Calculated properties

GGA-PBEsol gives O1 V1 in P4/nmm (strained +1.5% in shear between [100] and [001]) a mean distance to the nearest neighbour of 2.034 Å, a shortest distance from O to its first shell of neighbours of 2.034 Å and a longest distance from O to its first shell of neighbours of 2.118 Å.
r²SCAN gives Al1 As1 B3 Sb3 in R3m (at the lattice parameters of B3AlPSb3) a mean distance to the nearest neighbour of 2.271 Å and a mean distance from the As site to its 4 nearest neighbours of 2.281 Å.
r²SCAN predicts that Bi1 F1 Te1 in P6_3mc (+2% biaxial strain parallel to (0001), zero out-of-plane strain) has a mean distance to the nearest neighbour of 2.724 Å, a shortest distance from Bi to its first shell of neighbours of 2.575 Å and a longest distance from Bi to its first shell of neighbours of 2.575 Å.
GGA-PBEsol predicts that Ba2 Ca1 Sn1 Te4 in P2/m (at the lattice parameters of Sr2CaSnTe4) has a mean distance to the nearest neighbour of 3.177 Å and a mean distance from the Ba site to its 6 nearest neighbours of 3.348 Å.
GGA-PBEsol predicts that As3 B2 Ga2 Sb1 in R3m (at the lattice parameters of Ga2B2P3Sb) has a mean distance to the nearest neighbour of 2.148 Å and a mean distance from the As site to its first shell of neighbours of 2.203 Å.
HSE gives YCd2SbO6 in R3 (+1.5% shear strain between [0001] and [11-20]) a mean distance to the nearest neighbour of 2.055 Å, a shortest distance from Y to its first shell of neighbours of 2.199 Å and a longest distance from Y to its first shell of neighbours of 2.323 Å.
r²SCAN predicts that V4 W1 Zr1 in F-43m (at the lattice parameters of TiV4W) has a mean distance to the nearest neighbour of 2.615 Å and a mean distance from the Zr site to its 16 nearest neighbours of 2.934 Å.
r²SCAN predicts that C1 N1 Ta2 in P3m1 (-3% biaxial strain parallel to (0001), zero out-of-plane strain) has a mean distance to the nearest neighbour of 2.000 Å, a shortest distance from N to its first shell of neighbours of 1.995 Å and a longest distance from N to its first shell of neighbours of 2.065 Å.
r²SCAN predicts that Hf2 Nb1 Rh6 Zn3 in Immm (-2.25% axial strain along [010] at fixed cross-section) has a mean distance to the nearest neighbour of 2.648 Å, a shortest distance from Rh to its first shell of neighbours of 2.632 Å and a longest distance from Rh to its first shell of neighbours of 3.150 Å.
r²SCAN gives Mo1 N2 in P6_3/mmc (+2.4% axial strain along [1-100] at fixed cross-section) a mean distance to the nearest neighbour of 1.624 Å, a shortest distance from N to its first shell of neighbours of 1.387 Å and a longest distance from N to its first shell of neighbours of 1.387 Å.
r²SCAN predicts that Ba2 P1 in I4_1/amd (at the lattice parameters of Sr2P) has a mean distance to the nearest neighbour of 3.034 Å and a mean distance from the Ba site to its 3 nearest neighbours of 3.066 Å.
r²SCAN predicts that Ga2 Mg1 Ti1 in P4/mmm (at the lattice parameters of MgZrGa2) has a mean distance to the nearest neighbour of 2.908 Å and a mean distance from the Ti site to its 12 nearest neighbours of 2.934 Å.
r²SCAN gives C1 Ge4 Si5 in R3m (-3% axial strain along [0001] at fixed cross-section) a mean distance to the nearest neighbour of 2.227 Å, a shortest distance from Ge to its first shell of neighbours of 2.322 Å and a longest distance from Ge to its first shell of neighbours of 2.342 Å.
GGA-PBEsol gives Cl2 La2 O1 S3 Sn2 in Pm (at the lattice parameters of La2Pb2S3OCl2) a mean distance to the nearest neighbour of 2.589 Å and a mean distance from the Sn site to its first shell of neighbours of 2.683 Å.
r²SCAN gives Ag2 Cu1 Pt1 in Cmmm (at the lattice parameters of PtPd2Cu) a mean distance to the nearest neighbour of 2.696 Å and a mean distance from the Ag site to its 12 nearest neighbours of 2.721 Å.
r²SCAN predicts that B19 TiAu (-3% biaxial strain parallel to (100), zero out-of-plane strain) has a mean distance to the nearest neighbour of 2.779 Å, a shortest distance from Ti to its first shell of neighbours of 2.779 Å and a longest distance from Ti to its first shell of neighbours of 2.875 Å.
r²SCAN gives Ag8 F6 S1 in R-3 (+1.5% biaxial strain parallel to (10-10), zero out-of-plane strain) a mean distance to the nearest neighbour of 2.223 Å, a shortest distance from Ag to its first shell of neighbours of 2.188 Å and a longest distance from Ag to its first shell of neighbours of 2.314 Å.
r²SCAN gives Mn5 S4 Se1 in Cm (at the lattice parameters of Cd5S4Se) a mean distance to the nearest neighbour of 2.549 Å and a mean distance from the Mn site to its 4 nearest neighbours of 2.568 Å.
r²SCAN gives TiCu2Al in F-43m (on the lattice of TiCu2Ga) a mean distance to the nearest neighbour of 2.589 Å and a mean distance from the Al site to its 8 nearest neighbours of 2.589 Å.
r²SCAN gives Al3 Ga5 P8 in P3m1 (at the lattice parameters of Ga5Al3As8) a mean distance to the nearest neighbour of 2.452 Å and a mean distance from the P site to its 4 nearest neighbours of 2.456 Å.
GGA-PBEsol predicts that Hg1 S1 in Pmmn (at the lattice parameters of HgSe) has a mean distance to the nearest neighbour of 2.567 Å and a mean distance from the S site to its 4 nearest neighbours of 2.663 Å.
r²SCAN predicts that BeCdZn2S4 in R3m (+3% biaxial strain in the (0001) plane, other dimensions held) has a mean distance to the nearest neighbour of 2.305 Å, a shortest distance from S to its first shell of neighbours of 2.093 Å and a longest distance from S to its first shell of neighbours of 2.546 Å.
r²SCAN gives Al1 As2 Bi2 Ga3 in P3m1 (at the lattice parameters of Ga3AlAs2Sb2) a mean distance to the nearest neighbour of 2.514 Å and a mean distance from the Bi site to its 4 nearest neighbours of 2.635 Å.
r²SCAN gives Ag2 Cd1 Ge1 Se4 in I-42m (at the lattice parameters of Ag2CdSnSe4) a mean distance to the nearest neighbour of 2.527 Å and a mean distance from the Ge site to its 4 nearest neighbours of 2.417 Å.
HSE gives F6 Fe1 Li1 in P312 (at the lattice parameters of LiRuF6) a mean distance to the nearest neighbour of 1.800 Å and a mean distance from the Fe site to its 6 nearest neighbours of 1.745 Å.
r²SCAN gives cubic perovskite CsCaBr3 in Pm-3m (+1% axial strain along [001] at fixed cross-section) a mean distance to the nearest neighbour of 3.099 Å, a shortest distance from Ca to its first shell of neighbours of 2.856 Å and a longest distance from Ca to its first shell of neighbours of 2.885 Å.
HSE predicts that Pb6 S2 Se1 Te3 in Cm (remark: doubtful: the cells may differ in a second way, such as a distortion that only some of them made, so their differences needn't come from the stated change) has a mean distance to the nearest neighbour of 3.024 Å.
r²SCAN gives Al3 Ir1 Pt2 in Cmmm (at the lattice parameters of IrCu2Al3) a mean distance to the nearest neighbour of 2.557 Å and a mean distance from the Pt site to its 8 nearest neighbours of 2.575 Å.
r²SCAN gives Hf2 N2 Se1 in P6_3/mmc (at the lattice parameters of Hf2N2S) a mean distance to the nearest neighbour of 2.252 Å and a mean distance from the Se site to its 12 nearest neighbours of 2.973 Å.
r²SCAN predicts that Ge1 Ir1 Si1 Ti1 in P4mm (at the lattice parameters of RuIrGeSi) has a mean distance to the nearest neighbour of 2.561 Å and a mean distance from the Ti site to its 13 nearest neighbours of 2.753 Å.
HSE predicts that Cd1 Cu1 S3 Sc1 in Cm (at the lattice parameters of CuCdGaS3) has a mean distance to the nearest neighbour of 2.327 Å and a mean distance from the Sc site to its 4 nearest neighbours of 2.407 Å.
r²SCAN predicts that As1 F6 Tl1 in R-3 (remark: doubtful: two programs disagree under PBEsol) has a mean distance to the nearest neighbour of 1.897 Å, a shortest distance from As to its first shell of neighbours of 1.743 Å and a longest distance from As to its first shell of neighbours of 1.743 Å.